Computed values

| compound | case | theory | remark | EB(Hf 4f7/2) (adsorbate-free surface E_vac = 0, calibrated to one experimental line) [eV] |
|---|---|---|---|---|
| amorphous HfO2 with a surface OH density of 6.7 nm⁻² | Hf atom (in Cl2HHfO; bonded to O and 2 Cl, and to 2 O of the surface) of the adsorbed product of the step O-HfCl3* + H2O → O-HfCl2(OH)* + HCl (earlier: HfCl4 binds at O-H and loses Cl as HCl), at a coverage of 0.84/nm² | PBEsol ΔSCF on r2SCAN+rVV10 geometries | its lab check passed, but had no case like this; one small patch, and a learned potential made the glass; its calibration, in a metal, may not carry over; the product may have lower forms; less sure for a transition metal in a compound | 20.89 |
| α-cristobalite SiO2(101) with 4.9 Q³ silanols/nm² | Hf atom (in C6H19GaHfN3O2; bonded to O and 3 N) of the adsorbed product of the step Ga-O-H* + Hf(NMe2)4 → Ga-O-Hf(NMe2)3* + HNMe2 (earlier: GaMe3 binds at O-H and loses Me as CH4, then H2O replaces the grafted group's Me with OH, releasing CH4 (twice)), at a coverage of 0.61/nm² | PBEsol ΔSCF on r2SCAN+rVV10 geometries | its lab check passed, but had no case like this; its calibration, in a metal, may not carry over; the product may have lower forms; less sure for a transition metal in a compound | 20.53 |